Crystal & Symmetry & Case & Functional & Remark & Result \\
\hline
MoAu2 & Immm & - & HSE06 & doubtful: it includes the strain energy of another functional's geometry & formation energy 0.47 eV/atom \\
TaNb3As2N2 & Cm & - & HSEsol & - & calculated band gap 0.00 eV \\
Zr$_{2}$IrPt$_{3}$Si$_{4}$ & #115 & - & HSE03 & - & calculated band gap 0.00 eV \\
SnAu$_{2}$SbBi$_{2}$ & #8 & - & PET-MAD-S 1.6 (machine-learned potential) & doubtful: it relaxed to a cell whose proportions differ from the given one's by over 8% & bulk modulus 52 GPa \\
SnZn5Se5Te & P3m1 & - & r2SCAN & - & density of states within about 0.4 eV of the Fermi level 0.191 states/eV per atom \\
L12 CrPd3 & Pm-3m & +1.6% biaxial strain in the (001) plane & HSE06 & - & magnetic moment 0.10 μB/atom \\
C$_{4}$H$_{8}$N$_{3}$O$_{4}$As & #1 & - & HSE06+D3(BJ) & doubtful & hole mass (harmonic mean over directions) 5.569 m_e \\
CoGaB$_{2}$O$_{6}$ & #148 & moments aligned ferromagnetically & LDA+U & - & largest spin moment on one atom 3.017 μB \\
Pt$_{3}$Al & #59 & - & SevenNet-0 (machine-learned potential) & - & volume 15.3 Å³/atom \\
PbCd2Te3 & P3m1 & - & PET-OMAD-S (machine-learned potential) & - & formation energy -0.27 eV/atom \\
NbNiPt & #28 & - & PBEsol+DMFT & - & calculated band gap 0.00 eV \\
PbLiSeF & P4/nmm & - & DD-PBE0 & - & calculated smallest direct gap 2.229 eV \\
Pd3FePt4 & P4/mmm & on the lattice of Mn3FePt4 & OFR2 & - & density of states within about 0.2 eV of the Fermi level 1.286 states/eV per atom; spin polarisation near the Fermi level -9.40 %; largest spin moment on one atom 3.166 μB \\
YFe2Al2 & I4/mmm & spins alternating (110) planes & PBEsol & - & density 5.315 g/cm³; mean distance to the nearest neighbour 2.416 Å \\
Sn$_{3}$Ge$_{2}$Si & #156 & - & MS-PBEl & - & density of states within about 0.4 eV of the Fermi level 0.130 states/eV per atom \\
C$_{28}$H$_{16}$N$_{2}$ & #15 & - & HSE06+D3(BJ) & doubtful: the cell isn't fully relaxed & calculated smallest direct gap 2.233 eV \\
GeSi$_{10}$C$_{5}$ & #156 & - & HSE06 & - & calculated band gap 0.00 eV \\
L12 TiIr$_{3}$ & #221 & under 2 GPa pressure & LDA & - & bulk modulus 353 GPa \\
Fe4IrCuGe2 & P-4m2 & - & MACE-MPA-0 (machine-learned potential) & - & shear modulus (Hill average) 44.05 GPa; Young's modulus (Hill average) 120.7 GPa; elastic constant C11 191.3 GPa; elastic constant C12 122.8 GPa; elastic constant C13 147.1 GPa; elastic constant C33 176.2 GPa \\
Sn$_{2}$BiSbS$_{5}$ & #36 & - & SCAN & doubtful: it includes the strain energy of another functional's geometry & formation energy -0.27 eV/atom \\
PtPdGe$_{2}$ & #31 & biaxially strained by +1.5% in the (001) plane & r2SCAN & - & density of states within about 0.2 eV of the Fermi level 0.244 states/eV per atom; energy relative to the unstrained cell 4.775 meV/atom; mean in-plane stress, positive in tension 3.068 GPa \\
In$_{3}$N$_{2}$Sb & #157 & - & r2SCAN & - & density of states within about 0.4 eV of the Fermi level 0.199 states/eV per atom \\
L12 PtCo$_{3}$ & - & biaxially strained by -2.4% in the (110) plane & LDA & - & orbital moment of the most magnetic element 0.073 μB; energy relative to the unstrained cell 21.57 meV/atom; mean in-plane stress, positive in tension -13.21 GPa \\
In$_{3}$AlSb$_{4}$ & #15 & - & optPBE-vdW & doubtful: it includes the strain energy of another functional's geometry & formation energy 0.04 eV/atom \\
PbGe$_{3}$Te$_{4}$ & #6 & - & SCAN0 & doubtful: the cells may differ in a second way, such as a distortion that only some of them made, so their differences needn't come from the stated change & calculated smallest direct gap 1.788 eV; median energy of the optical transitions 3.280 eV \\
Ta$_{7}$Co & #229 & - & optB86b-vdW & - & volume 17.0 Å³/atom \\
Ta$_{2}$Nb$_{2}$Ir$_{5}$ & #71 & - & PET-OMat-S (machine-learned potential) & - & formation energy -0.53 eV/atom \\
CaN$_{6}$ & #70 & biaxially strained by -1.2% in the (100) plane & r2SCAN & - & energy relative to the unstrained cell 1.462 meV/atom; mean in-plane stress, positive in tension -1.042 GPa \\
Mg$_{3}$Y$_{4}$Ag & #123 & - & rVV10 & - & density of states within about 0.2 eV of the Fermi level 1.151 states/eV per atom \\
SmCoGa & P4/nmm & - & PBEsol & - & density 8.099 g/cm³; mean distance to the nearest neighbour 2.582 Å; lattice constant a 4.128 Å; lattice constant c 6.716 Å; mean distance from the Ga site to its 4 nearest neighbours 2.390 Å \\
Mg$_{2}$PSb$_{3}$ & #36 & - & HSE06 & - & calculated band gap 0.64 eV \\
MnRh$_{2}$Cd$_{4}$ & #123 & - & optB88-vdW & - & calculated band gap 0.00 eV \\